Task: estimate the LAK ΔSCF on r2SCAN geometries result for an In atom (neighbours O at 2.04, 2.14, 2.17 and 2.51 Å; H at 1.72 Å; nearest metal Zn at 3.09 Å; 1.72 Å from the defect) at an O vacancy holding one H (charge -1; as H on metal; the missing O was bonded to 2 In and 1 Zn; nearest metals In at 1.9 Å, Zn at 2.2 Å, In at 2.2 Å, Ga at 3.3 Å and Ga at 3.6 Å) in InGaZnO$_{4}$ in the amorphous phase (remark: not checked against measurements; a learned potential made the glass; it may ionize in a larger cell; metals trap two of the electrons, and in HSE06 such forms are almost never as stable as charge +1; includes a lasting rearrangement of the glass; without the cell's charged background, about 0.2 eV higher per unit of positive charge).
Answer: In 3d XPS binding energy shift vs. the mean over In atoms in the defect-free film -0.35 eV